Al₅Ni₂CoRu₂(110) surface (P4mm), slab thickness = 6.2 Å by r2SCAN meta-GGA => surface formation energy 2.15 J/m²
Tl2ZnSnSe4 (I-42m), (100) surface, 12.0 Å film by HSE06 hybrid DFT => surface formation energy 0.14 J/m²
Ti₃WO₈(001) surface (Immm), slab thickness = 10.0 Å by MACE-MPA-0 (machine-learned potential) => surface formation energy 0.52 J/m²
NbTl₂CsTe₄(001) surface (I4̄2m), slab thickness = 4.5 Å by r2SCAN+D3(BJ) => surface formation energy 0.20 J/m²
In2TeMoO8 (Cmmm), (010) surface, 10.4 Å film by HSE06 hybrid DFT (remark: doubtful: it includes the strain energy of another functional's geometry) => surface formation energy 0.44 J/m²
RhNbTaTi(110) surface (F4̄3m), slab thickness = 8.9 Å by HSEsol (remark: doubtful: it includes the strain energy of another functional's geometry) => surface formation energy 2.60 J/m²
In₃Pd₂Sr₂(001) surface (C2/m), slab thickness = 20.9 Å by HSE06 hybrid DFT (remark: doubtful: it includes the strain energy of another functional's geometry) => surface formation energy 0.86 J/m²
TiGeO4 (P21/c), (001) surface, 9.8 Å film by rigid-ion Morse (force field) => surface formation energy 1.92 J/m²
CdHg2Se3 (Cc), (010) surface, 19.5 Å film by DFT-LDA (remark: doubtful: it includes the strain energy of another functional's geometry) => surface formation energy 0.43 J/m²
Mo₂C(010) surface (Pnnm), slab thickness = 10.4 Å by PET-MAD-S 1.6 (machine-learned potential) => surface formation energy 2.96 J/m²
BiAgSrBa(110) surface (F4̄3m), slab thickness = 5.7 Å by DFT-LDA (remark: doubtful: it includes the strain energy of another functional's geometry) => surface formation energy 0.66 J/m²
Rh₅V(010) surface (Cmmm), slab thickness = 22.5 Å by DFT (PBEsol) => surface formation energy 2.54 J/m²
Nb₂Ta(010) surface (Cmmm), slab thickness = 6.9 Å by DFT (PBEsol) => surface formation energy 2.51 J/m²
Ti2Co3Al (Cmmm), (100) surface, 4.1 Å film by r2SCAN meta-GGA (remark: doubtful) => surface formation energy 2.39 J/m²
Zn₃Mg₆Sr₂(101̄0) surface (P6̄2m), slab thickness = 22.1 Å by HSE06 hybrid DFT (remark: doubtful: it includes the strain energy of another functional's geometry) => surface formation energy 0.65 J/m²
Ru₂Si(100) surface (C2/m), slab thickness = 4.9 Å by HSE06 hybrid DFT (remark: doubtful: it includes the strain energy of another functional's geometry) => surface formation energy 2.96 J/m²
PdF₄(100) surface (Fdd2), slab thickness = 11.5 Å by r2SCAN-L (remark: doubtful: it includes the strain energy of another functional's geometry) => surface formation energy 0.98 J/m²
CrW₈(110) surface (I4/mmm), slab thickness = 13.2 Å by HISS (remark: doubtful: it includes the strain energy of another functional's geometry) => surface formation energy 4.02 J/m²
Cr₂Mo(101̄0) surface (P6₃/mmc), slab thickness = 4.1 Å by DFT (PBEsol) => surface formation energy 3.39 J/m²
Ba2CrO3F (P4/nmm), (100) surface, 7.9 Å film by DFT (PBEsol) => surface formation energy 0.83 J/m²
GaInYLa(110) surface (F4̄3m), slab thickness = 7.9 Å by r2SCAN meta-GGA => surface formation energy 0.96 J/m²
AgCa₂N(001) surface (Cmcm), slab thickness = 4.9 Å by HSE06 hybrid DFT (remark: doubtful: it includes the strain energy of another functional's geometry) => surface formation energy 0.56 J/m²
Al₆Sc₂Y(101̄0) surface (P6/mmm), slab thickness = 13.4 Å by DFT-LDA (remark: doubtful: it includes the strain energy of another functional's geometry) => surface formation energy 1.50 J/m²
Ti2NiAu (P4mm), (110) surface, 8.9 Å film by SevenNet-0 (machine-learned potential) => surface formation energy 1.26 J/m²